Calculated properties

ferroelectric o-phase (Pca21) Hf₀.₅Zr₀.₅O₂ (001) layer between two grounded Ta-terminated TaN (111) contacts, 8 cation planes thick, ordered alloy, rock-salt TaN strained to fit the film, abrupt single-domain model, polarization counted from cubic fluorite, with 1/2 O removed and 1/2 N added for each outermost cation at its top interface, at the top electrode
functional: r²SCAN+rVV10
remark: this method missed its lab check; an electrode reconstructed; a band edge is near the Fermi level in r2SCAN+rVV10, so carriers may spill into the film; includes any change in the interface's bonding
effective screening length λ: 0.100 Å